{"formula": "orthorhombic PtCu2Al6 intermetallic", "sg": "Immm, #71", "xc": "r²SCAN", "principal EFG component V_zz at the Pt site [×10²¹ V/m²]": 4.55, "quadrupole asymmetry parameter for platinum": 0.13}
{"formula": "Mn3In2O8", "sg": "P-1", "xc": "r2SCAN+U", "Bader volume averaged over Mn sites [Å3]": 7.3, "Bader volume averaged over In sites [Å3]": 12.9, "Bader volume averaged over O sites [Å3]": 12.6}
{"formula": "tetragonal ZnSnAs2(100)/cubic CuI(100), coincidence cell 2", "xc": "r2SCAN+rVV10 with dielectric-dependent hybrid r2SCAN band edges", "remark": "not checked against measurements", "valence band discontinuity ΔE_v (positive if higher in ZnSnAs2) [eV]": 0.17}
{"formula": "La2Ni9Al", "sg": "Cmmm", "xc": "r2SCAN + spin-orbit coupling", "magnetocrystalline anisotropy constant [MJ/m³]": 0.14, "E_MAE [meV per magnetic atom]": 0.049}
{"formula": "monoclinic vanadium telluride (V2Te3)", "sg": "C2/m, #12", "xc": "r²SCAN", "maximum spin-wave velocity [km s⁻¹]": 99, "slowest magnon speed [km s⁻¹]": 18}
{"formula": "hexagonal AuNb4SiC2", "sg": "P-6m2, #187", "case": "197Au Mössbauer spectrum", "xc": "r²SCAN", "quadrupolar splitting for Au [mm/s]": -3.77, "principal EFG component V_zz at the Au site [×10²¹ V/m²]": -35.5, "quadrupole asymmetry parameter for gold": 0.00}
{"formula": "monoclinic Au2SeS", "sg": "Cm, #8", "xc": "r2SCAN+rVV10 shifted to the HSE06 gap", "absorption coefficient at 589 nm from direct transitions [per μm]": 29}
{"formula": "orthorhombic IrAu2Zn3 intermetallic", "sg": "Cmmm, #65", "xc": "r²SCAN", "principal EFG component V_zz at the Ir site [×10²¹ V/m²]": 13.8, "quadrupole asymmetry parameter for iridium": 0.10, "unsigned quadrupole coupling constant (QCC) of Ir [MHz]": 271, "frequency of the uppermost Ir NQR line [MHz]": 136}
{"formula": "cubic TiFeCoGa intermetallic", "sg": "F-43m, #216", "case": "holes", "xc": "HSE06 + spin-orbit coupling", "peak τ-scaled power factor σS²/τ at room temperature [×10¹⁰ W/(m K² s)]": 8.0, "peak τ-scaled power factor σS²/τ at 600 K [×10¹⁰ W/(m K² s)]": 22, "peak τ-scaled power factor σS²/τ at 900 K [×10¹⁰ W/(m K² s)]": 39}
{"formula": "hexagonal nickel gold sulfide (NiAuS2)", "sg": "P63/mmc, #194", "xc": "r²SCAN", "principal EFG component V_zz at the Au site [×10²¹ V/m²]": -45.1, "quadrupole asymmetry parameter for gold": 0.00}
{"formula": "Fm-3m Rb2Se(110) on Pnma Bi2S3(100)", "xc": "r2SCAN+rVV10 with HSE06 band edges", "conduction band discontinuity ΔE_c (positive if higher in Rb2Se) [eV]": 1.96}
{"formula": "tetragonal Bi2O2Se(103) with a hexagonal YSi2(10-10) overlayer", "xc": "r2SCAN+rVV10 with HSE06 band edges", "remark": "this method failed a lab check: a barrier's change between two metals on one substrate", "Φ_Bn [eV]": -0.09}